Relaxed structures from a DFT study of these cases:
- a Ga vacancy with added H near the interface of Al2O3 on GaN(0001)
- a Ga vacancy near the interface of Al2O3 on GaN(0001)

They can include metastable forms and reference structures, such as a clean host or a free molecule. Learned potentials proposed many of the starting structures, and made any amorphous part.

A periodic cell (Al52Ga74H5N75O79, charge +3, net moment 1 μB), relaxed in r2SCAN:
285
Lattice="11.4785 0 0 -0.4415 11.47 0 -0.3313 -0.3754 23.6772" pbc="T T T"
N 7.868 5.485 0.031
N 0.804 10.082 0.026
N 8.749 2.448 0.093
N 2.533 4.003 0.083
N 10.962 4.783 0.134
N 6.974 8.542 0.148
N 6.549 0.166 0.225
N 0.342 1.698 0.16
N 4.764 6.252 0.165
N 1.698 7.049 0.233
N 3.922 9.355 0.219
N 9.158 10.893 0.237
N 10.046 7.825 0.258
Ga 5.178 1.48 0.666
Ga 2.158 2.195 0.686
Ga 7.365 3.73 0.669
Ga 2.552 10.621 0.736
Ga 10.96 11.35 0.744
Ga 8.309 0.727 0.836
Ga 10.476 3.007 0.767
Ga 4.32 4.462 0.752
Ga 1.23 5.24 0.807
Ga 9.578 6.004 0.795
Ga 6.566 6.743 0.774
Ga 3.489 7.554 0.809
Ga 0.342 8.335 0.789
Ga 5.695 9.826 0.828
Ga 8.698 9.088 0.858
N 5.193 1.457 2.657
N 2.101 2.223 2.657
N 10.494 2.984 2.719
N 7.391 3.736 2.674
N 4.304 4.497 2.719
N 1.222 5.272 2.749
N 9.6 6.019 2.747
N 6.525 6.798 2.738
N 3.432 7.559 2.749
N 0.335 8.308 2.721
N 2.529 10.632 2.723
N 10.921 11.408 2.683
N 8.277 0.704 2.767
N 8.718 9.105 2.787
N 5.657 9.868 2.767
Ga 3.433 0.983 3.282
Ga 0.344 1.71 3.344
Ga 5.64 3.23 3.333
Ga 3.885 9.345 3.315
Ga 0.717 10.107 3.273
Ga 6.508 0.2 3.37
Ga 8.722 2.491 3.368
Ga 2.541 3.991 3.359
Ga 10.931 4.76 3.381
Ga 7.832 5.507 3.357
Ga 4.761 6.28 3.36
Ga 1.664 7.054 3.377
Ga 10.038 7.807 3.365
Ga 6.961 8.579 3.406
Ga 9.165 10.899 3.383
N 0.669 10.101 5.2
N 6.498 0.206 5.337
N 3.408 0.974 5.278
N 0.343 1.716 5.304
N 8.727 2.485 5.335
N 5.624 3.243 5.304
N 2.525 4.009 5.332
N 10.926 4.774 5.345
N 7.825 5.538 5.319
N 4.738 6.324 5.328
N 1.647 7.074 5.337
N 10.024 7.823 5.323
N 3.845 9.378 5.31
N 9.156 10.902 5.331
N 6.941 8.618 5.363
Ga 2.444 10.637 5.519
Ga 5.171 1.47 5.949
Ga 7.395 3.756 5.943
Ga 4.301 4.527 5.92
Ga 3.404 7.596 5.948
Ga 0.303 8.343 5.923
Ga 11.359 -0.057 6.001
Ga 8.282 0.698 5.976
Ga 2.082 2.227 5.971
Ga 10.501 2.981 5.974
Ga 1.204 5.294 5.976
Ga 9.588 6.046 5.956
Ga 6.515 6.823 5.952
Ga 8.731 9.124 5.969
Ga 5.611 9.901 5.962
N 1.847 10.643 7.521
N -0.111 -0.027 7.907
N 8.279 0.691 7.949
N 5.182 1.509 7.92
N 10.517 3.002 7.946
N 7.41 3.78 7.904
N 4.297 4.556 7.878
N 9.584 6.065 7.921
N 6.52 6.863 7.915
N 3.399 7.635 7.927
N 0.28 8.293 7.901
N 8.759 9.137 7.943
N 5.618 9.923 7.94
N 2.093 2.265 7.957
N 1.194 5.345 7.969
H 0.397 9.269 8.185
N 2.726 10.775 8.307
Ga 8.736 2.486 8.525
Ga 5.646 3.307 8.505
Ga 2.536 4.071 8.53
Ga 7.83 5.565 8.545
Ga 4.751 6.33 8.488
Ga 6.996 8.661 8.523
Ga 6.511 0.25 8.582
Ga 0.332 1.661 8.597
Ga 10.883 4.792 8.563
Ga 1.648 7.132 8.598
Ga 10.016 7.818 8.599
Ga 9.253 10.919 8.588
Ga 3.483 1.232 8.738
Ga 3.996 9.271 8.695
N 5.596 3.301 10.443
N 4.741 6.386 10.42
N 6.454 0.296 10.545
N 8.71 2.51 10.474
N 2.568 4.071 10.5
N 10.85 4.811 10.55
N 7.794 5.583 10.517
N 6.991 8.731 10.473
N 0.328 1.714 10.626
N 1.654 7.151 10.604
N 10.066 7.818 10.578
N 3.825 9.429 10.613
N 9.238 10.943 10.596
N 3.357 1.009 10.653
Ga 1.185 5.303 11.001
Ga 6.489 6.914 11.032
Ga 10.439 3.005 11.118
Ga 7.364 3.773 11.05
Ga 4.349 4.615 11.074
Ga 8.779 9.167 11.138
Ga 5.657 9.974 11.134
Ga 8.26 0.74 11.164
Ga 5.149 1.588 11.238
Ga 2.069 2.337 11.216
Ga 3.459 7.615 11.168
Ga 9.508 6.055 11.278
O 0.734 10.128 11.276
Ga 2.56 10.705 11.33
Ga -0.163 0.033 11.445
Ga 0.28 8.254 11.39
H 8.297 0.685 12.701
O 1.034 5.129 12.828
O 6.547 7.391 12.802
O 7.262 3.405 12.874
O 4.709 4.786 12.927
O 4.758 1.957 13.007
O 1.776 2.584 13.029
O 3.852 7.535 12.958
O 9.127 8.958 12.992
O 5.408 10.011 12.964
O 10.341 3.019 13.066
O 9.01 6.15 13.159
O 0.205 7.912 13.307
O 2.608 10.912 13.26
O -0.041 0.075 13.534
Al 8.09 7.653 13.618
Al 5.568 3.346 13.769
Al 0.418 3.698 13.776
Al 8.666 2.895 13.863
Al 5.313 8.33 13.862
Al 3.992 6.06 13.954
Al 0.817 6.395 14.018
Al 4.251 10.828 14.026
Al 10.472 8.962 14.348
Al 1.152 11.156 14.302
Al 2.768 2.516 14.493
O 8.586 1.291 14.726
O -0.35 5.232 14.822
O 2.409 6.188 14.796
Al 10.153 0.414 14.905
O 6.995 8.518 14.859
O 4.093 3.61 15.034
Al 9.287 5.704 14.952
O 5.099 6.808 15.069
O 4.322 9.395 15.053
O 5.228 0.593 15.158
O 6.621 2.93 15.222
O 8.968 3.966 15.177
O 9.678 7.557 15.214
O 1.314 3.298 15.325
O 0.606 9.746 15.251
O 9.405 10.195 15.252
O 2.217 0.981 15.376
Al 6.939 1.141 15.567
O 7.526 5.86 15.692
Al 7.93 9.566 15.968
Al 6.507 7.238 16.167
O 10.834 1.335 16.27
Al 7.479 4.12 16.326
O 7.005 10.958 16.385
Al 2.404 6.481 16.549
Al 1.011 2.006 16.616
Al -0.166 4.993 16.622
Al 4.08 9.129 16.745
Al 4.665 0.877 16.831
Al 4.362 3.969 16.764
O 2.546 8.233 16.795
O 0.729 6.421 16.901
Al 0.973 9.158 16.925
O 9.711 5.738 17.031
O 7.96 8.217 17.117
Al 9.62 7.537 17.175
O 6.287 1.448 17.294
O 3.821 2.357 17.334
O 5.958 4.458 17.403
O 3.251 5.213 17.424
O 5.32 7.986 17.365
O 10.785 8.882 17.426
O -0.006 3.442 17.461
O 4.021 10.737 17.536
Al 9.887 2.296 17.668
O 8.616 3.573 17.698
Al 7.294 0.244 17.995
O 8.85 0.921 18.236
O 1.596 1.41 18.221
O 1.603 9.858 18.474
Al 9.088 5.057 18.675
O 9.775 7.294 19.038
Al 3.302 2.314 19.079
Al 5.094 7.636 19.093
Al 5.906 4.602 19.246
Al 10.306 9.243 19.154
O 6.008 10.79 19.24
Al 1.579 -0.052 19.258
O 2.127 3.691 19.336
O 8.714 10.077 19.346
O -0.575 10.968 19.302
O 10.601 2.12 19.358
Al 0.318 3.417 19.41
O 10.753 4.923 19.406
Al 2.939 5.313 19.396
O 4.665 5.976 19.433
O 1.709 6.643 19.437
O 3.787 8.804 19.407
Al 4.185 10.633 19.449
Al 9.915 0.456 19.593
O 3.483 0.574 19.63
O 4.808 3.249 19.688
O 7.589 5.098 19.665
Al 1.987 8.439 19.672
Al -0.164 6.645 19.808
O 6.53 8.045 19.934
Al 7.161 9.626 19.867
O 0.187 8.497 20.107
O 1.628 -0.301 21.142
O 9.293 0.622 21.304
O 6.752 2.085 21.304
O 0.529 3.569 21.311
O 3.05 5.119 21.308
O 4.042 10.598 21.36
O 3.386 2.273 21.519
O 5.832 4.763 21.495
O 10.804 6.285 21.538
O 2.095 8.64 21.487
Al 5.257 2.925 21.565
O 8.995 3.835 21.568
O 7.256 9.724 21.628
Al 3.2 0.438 21.696
Al 7.632 5.102 21.657
O 8.035 6.884 21.703
O 4.849 7.623 21.737
O 10.041 9.248 21.705
Al 0.507 9.565 21.76
Al 8.361 2.118 21.884
Al 2.231 3.633 21.883
Al 10.627 4.5 21.942
Al 6.652 8.038 21.896
Al 4.493 5.877 21.982
Al 9.641 7.505 22.107
Al 3.704 8.983 22.052
Al 8.776 10.475 22.093
H -0.005 1.329 22.815
H 6.251 -0.247 22.881
H 1.377 6.684 22.89
N 5.267 2.859 23.631
N 3.107 0.508 23.656

A periodic cell (Al52Ga74H5N75O79, charge +2), relaxed in r2SCAN:
285
Lattice="11.4785 0 0 -0.4415 11.47 0 -0.3313 -0.3754 23.6772" pbc="T T T"
N 7.876 5.487 0.034
N 0.815 10.082 0.03
N 8.759 2.446 0.1
N 2.541 4.001 0.084
N 10.97 4.781 0.135
N 6.56 0.166 0.242
N 0.354 1.688 0.186
N 4.767 6.257 0.173
N 1.704 7.056 0.248
N 6.981 8.546 0.156
N 3.931 9.358 0.214
N 10.058 7.827 0.272
N 9.176 10.894 0.255
Ga 5.182 1.477 0.684
Ga 2.174 2.191 0.706
Ga 7.373 3.73 0.675
Ga 2.563 10.622 0.749
Ga 10.489 3.004 0.776
Ga 4.327 4.465 0.758
Ga 1.24 5.243 0.812
Ga 9.588 6.004 0.805
Ga 6.573 6.746 0.783
Ga 3.497 7.566 0.831
Ga 0.354 8.348 0.821
Ga 5.694 9.824 0.849
Ga 10.983 11.336 0.786
Ga 8.322 0.724 0.852
Ga 8.705 9.088 0.875
N 5.197 1.453 2.671
N 2.123 2.216 2.672
N 10.507 2.982 2.726
N 7.401 3.736 2.674
N 4.316 4.503 2.718
N 1.232 5.272 2.746
N 6.537 6.802 2.742
N 2.547 10.636 2.708
N 10.962 11.387 2.729
N 8.3 0.699 2.783
N 9.613 6.022 2.752
N 3.442 7.576 2.764
N 0.353 8.329 2.75
N 8.728 9.108 2.801
N 5.656 9.868 2.784
Ga 3.438 0.951 3.34
Ga 5.645 3.228 3.338
Ga 6.521 0.199 3.381
Ga 0.364 1.71 3.352
Ga 8.733 2.493 3.373
Ga 2.554 3.992 3.363
Ga 10.945 4.763 3.389
Ga 7.843 5.509 3.365
Ga 4.767 6.291 3.367
Ga 1.674 7.055 3.392
Ga 10.057 7.813 3.384
Ga 6.967 8.585 3.419
Ga 3.87 9.372 3.377
Ga 0.795 10.107 3.372
Ga 9.195 10.895 3.401
N 6.526 0.207 5.342
N 3.418 0.963 5.304
N 0.357 1.715 5.317
N 8.737 2.486 5.337
N 5.634 3.248 5.302
N 2.538 4.016 5.323
N 10.935 4.771 5.348
N 7.832 5.536 5.321
N 4.748 6.33 5.326
N 1.658 7.06 5.331
N 10.035 7.822 5.326
N 3.841 9.396 5.343
N 0.769 10.086 5.306
N 6.958 8.626 5.372
N 9.208 10.904 5.365
Ga 5.18 1.471 5.948
Ga 7.399 3.756 5.949
Ga 4.311 4.536 5.922
Ga 2.483 10.66 5.931
Ga -0.038 -0.082 5.952
Ga 8.308 0.694 5.973
Ga 2.108 2.241 5.971
Ga 10.51 2.982 5.969
Ga 1.217 5.294 5.99
Ga 9.596 6.048 5.967
Ga 6.521 6.827 5.955
Ga 3.403 7.602 5.954
Ga 0.318 8.313 6.008
Ga 8.749 9.115 5.983
Ga 5.607 9.899 5.969
N 0.181 -0.044 7.933
N 8.363 0.66 7.946
N 5.169 1.48 7.909
N 2.111 2.292 7.945
N 10.512 2.975 7.943
N 7.393 3.754 7.906
N 4.31 4.576 7.874
N 9.556 6.033 7.924
N 6.516 6.871 7.912
N 3.368 7.645 7.921
N 0.267 8.223 7.898
N 5.525 9.933 7.936
N 2.301 10.801 7.905
N 1.202 5.292 7.973
N 8.756 9.138 7.952
H 0.667 9.684 8.394
Ga 6.522 0.233 8.544
Ga 8.73 2.479 8.528
Ga 5.611 3.279 8.495
Ga 2.567 4.061 8.532
Ga 7.807 5.554 8.541
Ga 4.73 6.376 8.477
Ga 6.942 8.685 8.508
Ga 3.706 9.446 8.548
Ga 3.401 1.024 8.597
Ga 0.383 1.755 8.627
Ga 10.883 4.791 8.552
Ga 1.602 7.119 8.567
Ga 10.059 7.804 8.579
N 0.93 10.698 8.577
Ga 9.329 10.879 8.592
N 5.582 3.299 10.432
N 4.727 6.394 10.412
N 6.463 0.292 10.501
N 8.702 2.499 10.475
N 2.569 4.066 10.502
N 10.839 4.802 10.543
N 7.773 5.574 10.515
N 6.965 8.742 10.455
N 3.739 9.467 10.515
N 3.341 0.979 10.571
N 0.325 1.719 10.631
N 1.631 7.138 10.603
N 10.042 7.804 10.577
N 9.266 10.935 10.571
Ga 7.345 3.762 11.039
Ga 1.182 5.296 10.987
Ga 6.473 6.923 11.009
Ga 5.584 9.976 11.046
Ga 8.253 0.719 11.141
Ga 10.428 3.004 11.116
Ga 4.345 4.621 11.059
Ga 3.434 7.647 11.101
Ga 8.763 9.159 11.114
Ga 5.122 1.563 11.16
Ga 2.095 2.319 11.188
Ga 9.49 6.049 11.26
Ga 2.489 10.712 11.286
Ga 0.257 8.233 11.389
Ga -0.16 0.032 11.461
O 0.686 10.1 11.456
H 8.324 0.622 12.677
O 1.021 5.103 12.818
O 6.534 7.4 12.783
O 7.254 3.395 12.864
O 4.692 4.766 12.928
O 3.847 7.559 12.906
O 5.37 10.023 12.894
O 4.805 1.885 12.96
O 1.78 2.56 13.015
O 9.119 8.965 12.979
O 10.327 3.013 13.063
O 8.991 6.152 13.155
O 2.593 10.953 13.243
O 0.18 7.877 13.314
O -0.06 0.119 13.549
Al 8.075 7.661 13.592
Al 5.551 3.303 13.741
Al 0.408 3.679 13.756
Al 5.297 8.364 13.814
Al 8.653 2.898 13.857
Al 3.993 6.09 13.902
Al 0.81 6.372 14.004
Al 4.245 10.879 13.968
Al 10.465 8.947 14.335
Al 1.138 11.154 14.28
Al 2.729 2.495 14.502
O 8.574 1.292 14.716
O -0.363 5.225 14.814
O 2.416 6.18 14.763
O 6.988 8.533 14.838
Al 10.142 0.419 14.902
Al 9.276 5.71 14.938
O 4.083 3.538 15.025
O 5.081 6.836 15.039
O 4.323 9.434 15.01
O 5.223 0.598 15.155
O 6.613 2.929 15.211
O 8.953 3.972 15.17
O 9.666 7.556 15.215
O 0.596 9.74 15.232
O 9.404 10.195 15.243
O 1.285 3.284 15.318
O 2.188 0.968 15.39
Al 6.931 1.144 15.561
O 7.512 5.865 15.694
Al 7.927 9.569 15.952
Al 6.493 7.251 16.137
O 10.808 1.335 16.283
Al 7.467 4.123 16.314
O 7.007 10.963 16.38
Al 2.416 6.479 16.516
Al 0.991 1.995 16.621
Al -0.169 4.993 16.61
Al 4.354 3.949 16.745
Al 4.081 9.14 16.698
Al 4.659 0.874 16.826
O 2.55 8.236 16.762
O 0.741 6.415 16.876
Al 0.972 9.152 16.906
O 9.711 5.74 17.03
O 7.951 8.225 17.106
Al 9.609 7.54 17.164
O 6.281 1.447 17.291
O 3.816 2.349 17.348
O 5.312 7.997 17.344
O 5.948 4.444 17.392
O 3.252 5.207 17.399
O 10.786 8.877 17.419
O -0.012 3.445 17.461
O 4.022 10.73 17.526
Al 9.875 2.297 17.674
O 8.608 3.576 17.692
Al 7.288 0.242 17.991
O 1.58 1.41 18.228
O 8.838 0.925 18.252
O 1.599 9.851 18.462
Al 9.086 5.059 18.669
O 9.771 7.298 19.032
Al 3.311 2.316 19.095
Al 5.095 7.642 19.074
Al 10.308 9.242 19.146
Al 5.906 4.603 19.232
O 6.007 10.787 19.238
Al 1.581 -0.057 19.253
O 2.131 3.696 19.328
O 8.717 10.075 19.344
O -0.576 10.967 19.3
O 10.595 2.124 19.362
Al 0.32 3.417 19.404
O 10.749 4.924 19.406
Al 2.94 5.317 19.385
O 4.667 5.978 19.411
O 1.705 6.642 19.429
O 3.784 8.799 19.407
Al 4.183 10.625 19.441
Al 9.915 0.454 19.598
O 3.482 0.566 19.619
O 4.82 3.249 19.694
O 7.586 5.1 19.66
Al 1.984 8.438 19.669
Al -0.17 6.646 19.807
O 6.525 8.051 19.931
Al 7.164 9.629 19.872
O 0.185 8.496 20.106
O 1.631 -0.306 21.139
O 9.3 0.618 21.312
O 6.761 2.088 21.308
O 0.534 3.573 21.306
O 3.058 5.12 21.303
O 4.043 10.595 21.354
O 3.383 2.272 21.503
O 5.833 4.77 21.501
O 10.803 6.286 21.539
O 2.096 8.636 21.485
Al 5.267 2.929 21.571
O 8.998 3.836 21.569
O 7.268 9.724 21.633
Al 3.203 0.434 21.7
Al 7.634 5.106 21.662
O 8.04 6.889 21.706
O 4.854 7.621 21.739
O 10.047 9.248 21.714
Al 0.51 9.563 21.769
Al 8.369 2.118 21.892
Al 2.235 3.634 21.885
Al 10.631 4.5 21.945
Al 6.655 8.041 21.904
Al 4.494 5.88 21.994
Al 9.648 7.507 22.122
Al 3.706 8.981 22.052
Al 8.787 10.475 22.111
H 0.007 1.303 22.841
H 6.261 -0.248 22.898
H 1.381 6.703 22.905
N 5.272 2.858 23.632
N 3.117 0.508 23.653

A periodic cell (Al52Ga74H5N75O79, charge +3, net moment 1 μB), relaxed in r2SCAN:
285
Lattice="11.4785 0 0 -0.4415 11.47 0 -0.3313 -0.3754 23.6772" pbc="T T T"
N 7.875 5.489 0.037
N 0.815 10.084 0.034
N 8.758 2.449 0.1
N 2.541 4.005 0.083
N 10.969 4.785 0.136
N 6.56 0.168 0.244
N 0.354 1.692 0.185
N 4.767 6.26 0.175
N 6.981 8.55 0.16
N 3.931 9.36 0.216
N 1.704 7.059 0.252
N 10.057 7.83 0.277
N 9.176 10.897 0.258
Ga 5.183 1.48 0.678
Ga 2.175 2.195 0.696
Ga 7.372 3.732 0.67
Ga 2.564 10.626 0.742
Ga 8.321 0.727 0.849
Ga 10.487 3.007 0.769
Ga 4.328 4.468 0.753
Ga 1.239 5.245 0.806
Ga 9.586 6.006 0.801
Ga 6.573 6.749 0.78
Ga 3.498 7.569 0.828
Ga 0.354 8.35 0.817
Ga 5.693 9.827 0.846
Ga 10.983 11.34 0.779
Ga 8.704 9.092 0.873
N 5.2 1.455 2.671
N 2.124 2.22 2.667
N 10.506 2.984 2.724
N 7.402 3.737 2.675
N 4.317 4.507 2.719
N 1.232 5.273 2.746
N 6.537 6.805 2.745
N 2.548 10.639 2.71
N 10.962 11.391 2.73
N 8.301 0.699 2.785
N 9.612 6.023 2.753
N 3.443 7.58 2.768
N 0.353 8.329 2.755
N 8.729 9.111 2.806
N 5.655 9.87 2.788
Ga 3.441 0.959 3.325
Ga 0.366 1.717 3.337
Ga 5.646 3.231 3.332
Ga 6.521 0.201 3.376
Ga 8.732 2.495 3.367
Ga 2.557 3.995 3.353
Ga 10.944 4.763 3.38
Ga 7.841 5.509 3.358
Ga 4.768 6.293 3.362
Ga 1.677 7.053 3.381
Ga 10.053 7.812 3.373
Ga 6.966 8.587 3.415
Ga 3.871 9.375 3.372
Ga 0.796 10.111 3.351
Ga 9.195 10.898 3.395
N 6.528 0.208 5.344
N 3.42 0.973 5.298
N 0.362 1.724 5.309
N 8.738 2.486 5.337
N 5.634 3.25 5.302
N 2.541 4.021 5.321
N 10.935 4.769 5.346
N 7.831 5.537 5.321
N 4.748 6.337 5.327
N 1.656 7.059 5.334
N 10.036 7.819 5.331
N 0.77 10.088 5.301
N 6.96 8.63 5.375
N 3.837 9.403 5.352
N 9.217 10.906 5.373
Ga -0.031 -0.065 5.918
Ga 5.184 1.474 5.94
Ga 7.399 3.755 5.943
Ga 4.314 4.54 5.917
Ga 3.407 7.604 5.95
Ga 0.319 8.314 5.94
Ga 2.486 10.678 5.899
Ga 8.309 0.696 5.97
Ga 2.112 2.25 5.961
Ga 10.507 2.981 5.96
Ga 1.216 5.286 5.976
Ga 9.592 6.039 5.954
Ga 6.523 6.829 5.951
Ga 8.749 9.117 5.978
Ga 5.609 9.903 5.968
N 0.244 -0.084 7.923
N 8.365 0.654 7.948
N 5.161 1.472 7.906
N 2.109 2.295 7.942
N 10.514 2.959 7.94
N 7.395 3.751 7.904
N 4.309 4.58 7.871
N 9.566 6.027 7.919
N 6.522 6.873 7.91
N 3.364 7.65 7.922
N 0.26 8.194 7.894
N 5.521 9.934 7.937
N 2.231 10.795 7.898
N 1.192 5.296 7.966
N 8.766 9.137 7.954
H 0.486 9.134 8.274
Ga 6.52 0.231 8.55
Ga 8.726 2.474 8.533
Ga 5.611 3.28 8.494
Ga 2.57 4.066 8.534
Ga 7.805 5.548 8.543
Ga 4.74 6.376 8.479
Ga 6.938 8.685 8.512
N 0.93 10.698 8.522
Ga 3.403 1.045 8.603
Ga 0.39 1.768 8.636
Ga 10.881 4.775 8.562
Ga 1.641 7.073 8.592
Ga 10.002 7.775 8.605
Ga 3.714 9.443 8.563
Ga 9.316 10.878 8.612
N 5.581 3.298 10.427
N 4.731 6.395 10.41
N 6.461 0.293 10.502
N 8.703 2.496 10.475
N 2.568 4.067 10.5
N 10.84 4.797 10.545
N 7.777 5.574 10.513
N 6.969 8.743 10.456
N 3.741 9.468 10.52
N 3.336 0.971 10.568
N 0.326 1.711 10.629
N 1.633 7.138 10.599
N 10.046 7.803 10.579
N 9.271 10.935 10.578
Ga 7.345 3.761 11.04
Ga 1.181 5.291 11.002
Ga 6.478 6.921 11.02
Ga 8.25 0.72 11.149
Ga 10.426 2.999 11.127
Ga 4.348 4.621 11.063
Ga 3.442 7.646 11.111
Ga 8.762 9.159 11.129
Ga 5.591 9.977 11.056
Ga 5.122 1.566 11.165
Ga 2.096 2.32 11.197
Ga 9.491 6.041 11.277
Ga 2.504 10.709 11.316
Ga 0.26 8.236 11.405
O 0.693 10.106 11.43
Ga -0.164 0.033 11.493
H 8.322 0.606 12.681
O 1.019 5.108 12.825
O 6.55 7.404 12.787
O 7.252 3.39 12.86
O 4.698 4.771 12.923
O 3.856 7.559 12.908
O 5.37 10.023 12.897
O 4.79 1.898 12.955
O 1.776 2.562 13.016
O 9.128 8.964 12.979
O 10.324 3.011 13.064
O 8.999 6.146 13.154
O 0.187 7.88 13.314
O 2.595 10.946 13.251
O -0.058 0.113 13.545
Al 8.09 7.659 13.613
Al 5.549 3.306 13.746
Al 0.403 3.683 13.768
Al 5.308 8.362 13.825
Al 8.644 2.898 13.865
Al 3.999 6.089 13.907
Al 0.813 6.375 14.021
Al 4.25 10.871 13.982
Al 10.469 8.953 14.345
Al 1.14 11.154 14.293
Al 2.731 2.499 14.504
O 8.572 1.288 14.71
O -0.362 5.22 14.816
O 2.423 6.182 14.763
O 6.99 8.537 14.842
Al 10.139 0.422 14.91
Al 9.279 5.705 14.949
O 4.087 3.547 15.022
O 5.09 6.836 15.039
O 4.33 9.431 15.018
O 5.222 0.605 15.153
O 6.62 2.93 15.205
O 8.956 3.969 15.175
O 9.656 7.558 15.203
O 0.594 9.737 15.233
O 9.402 10.197 15.244
O 1.291 3.287 15.319
O 2.19 0.971 15.389
Al 6.932 1.145 15.564
O 7.515 5.867 15.69
Al 7.925 9.574 15.96
Al 6.496 7.252 16.144
O 10.81 1.342 16.281
Al 7.467 4.125 16.318
O 7.006 10.968 16.385
Al 2.422 6.487 16.516
Al 0.992 2.002 16.626
Al -0.164 5.001 16.616
Al 4.351 3.955 16.746
Al 4.085 9.144 16.708
Al 4.659 0.879 16.828
O 0.739 6.436 16.848
O 2.555 8.242 16.762
Al 0.972 9.146 16.911
O 9.714 5.746 17.024
O 7.951 8.225 17.107
Al 9.607 7.543 17.168
O 6.281 1.454 17.29
O 3.813 2.354 17.344
O 5.314 7.996 17.348
O 5.947 4.45 17.389
O 3.247 5.211 17.4
O 10.782 8.879 17.418
O -0.007 3.452 17.463
O 4.023 10.736 17.529
Al 9.874 2.306 17.678
O 8.609 3.587 17.695
Al 7.287 0.251 17.996
O 1.583 1.414 18.23
O 8.839 0.931 18.252
O 1.597 9.851 18.463
Al 9.086 5.072 18.673
O 9.768 7.293 19.032
Al 3.308 2.318 19.092
Al 5.095 7.645 19.079
Al 10.307 9.248 19.146
Al 5.904 4.606 19.23
O 6.007 10.794 19.242
Al 1.581 -0.054 19.254
O 2.132 3.699 19.334
O 8.716 10.079 19.348
O -0.576 10.972 19.299
O 10.596 2.129 19.363
Al 0.32 3.421 19.409
O 10.752 4.929 19.405
Al 2.939 5.322 19.387
O 4.665 5.981 19.413
O 1.701 6.646 19.422
O 3.784 8.803 19.409
Al 4.184 10.63 19.445
Al 9.916 0.46 19.598
O 3.481 0.57 19.623
O 4.818 3.251 19.691
O 7.583 5.106 19.662
Al 1.983 8.44 19.67
Al -0.171 6.65 19.812
O 6.525 8.057 19.935
Al 7.163 9.635 19.875
O 0.182 8.499 20.107
O 1.63 -0.304 21.142
O 9.302 0.623 21.314
O 6.759 2.088 21.311
O 0.532 3.576 21.31
O 3.054 5.128 21.305
O 4.043 10.598 21.357
O 3.386 2.276 21.508
O 5.831 4.771 21.504
O 10.803 6.289 21.543
O 2.093 8.636 21.487
Al 5.265 2.932 21.567
O 8.996 3.84 21.571
O 7.267 9.729 21.637
Al 3.204 0.438 21.696
Al 7.632 5.109 21.657
O 8.039 6.892 21.71
O 4.855 7.625 21.743
O 10.048 9.251 21.721
Al 0.509 9.566 21.768
Al 8.368 2.121 21.889
Al 2.235 3.639 21.881
Al 10.629 4.504 21.944
Al 6.655 8.045 21.904
Al 4.494 5.883 21.992
Al 9.647 7.51 22.124
Al 3.705 8.984 22.051
Al 8.787 10.479 22.111
H 0.005 1.306 22.84
H 6.262 -0.248 22.9
H 1.382 6.707 22.909
N 5.273 2.861 23.635
N 3.117 0.511 23.654
